Calculated properties

Ag$_2$CuBi (P3m1) (at 2.5 GPa) was studied in DFT-PBEsol (remark: doubtful: the k-mesh, or the interpolation on it, may be too coarse), where its density of electronic states g(E) within roughly 0.2 eV on either side of the Fermi level equals 0.335 states/eV per atom and its average electron speed at the Fermi level equals 8.979 10⁵ m/s.
Within PBE0@PBE, PbGeO$_2$ (P4mm) is found to have a calculated smallest direct gap of 3.291 eV.
Within MACE-MPA-0 (machine-learned potential), ZnSiO3 (R32) (-1% uniaxial strain along [0001]) is found to have a total energy per atom referenced to zero strain of 1.039 meV atom⁻¹ and a uniaxial stress (tension positive) of -3.679 GPa.
Within DFT-PBEsol, Zr$_2$Ga$_6$C (Fm$\bar{3}$m) (on the lattice of Ti2Ga6C) is found to have an average Zr-site bond length (12 nearest neighbors) of 2.877 Å.
Within EAM (force field), AuAg$_2$ (I4/mmm) is found to have a V/N of 17.2 Å^3/atom.
Within PBE+U, Gd$_3$Au$_4$Zn$_7$ (Immm) is found to have a unit cell dimension a of 4.394 Å, a cell parameter along the b axis of 9.491 Å and a unit-cell parameter c of 12.96 Å.
Within DFT-PBEsol, VWO5 (Pmn21) (+2.4% biaxial strain in the (001) plane) is found to have a net magnetization of 0.12 μB per atom.
Within DFT-PBEsol, ilmenite lithium metaniobate (+2.4% biaxial strain in the (0001) plane) is found to have a lowest ω$_{opt}$(Γ) (< 0 if imaginary) of 131.8 1/cm.
Within DFT-PBE, LaAu$_3$GaAl (P2/m) is found to have a formation energy of -0.62 eV per atom.
NaLiTa$_2$O$_4$ (P$\bar{3}$m1) (+0.8% biaxial strain in the (0001) plane) was studied in DFT-PBEsol, where its calculated electronic band gap equals 1.42 eV.
Within MACE-MPA-0 (machine-learned potential), BaMgSe2 (R-3m) is found to have a formation energy of -1.55 eV per atom.
Fe$_2$Pt$_3$Pd$_3$ (P4mm) was studied in DFT-PBEsol, where its calculated density equals 14.90 g/cm3, its nearest-neighbor distance averaged over all atoms equals 2.707 Å, its unit cell dimension a equals 3.843 Å, its unit-cell parameter c equals 7.665 Å and its average Pd-site bond length (12 nearest neighbors) equals 2.712 Å.
SiGe (Ama2) was studied in DFT (LDA), where its lowest ω$_{opt}$(Γ) (< 0 if imaginary) equals 65.43 1/cm.
As measured, MnPt3 (Pm-3m) has an ordered moment of 3.6 μB (for Mn). Within DFT-PBE, L12 MnPt$_3$ (Pm$\bar{3}$m) (spins alternating (110) planes) is found to have a density of electronic states g(E) within roughly 0.4 eV on either side of the Fermi level of 0.822 states/eV per atom and a max. atomic spin moment m$_s$ of 3.704 μ_B.
Rb$_2$LiFe$_3$F$_{12}$ (C2/m) was studied in PBE+U, where its formation energy equals -2.85 eV per atom.
Within DFT-PBE, defect chalcopyrite zinc indium selenide is found to have a lowest ω$_{opt}$(Γ) (< 0 if imaginary) of 65.29 1/cm.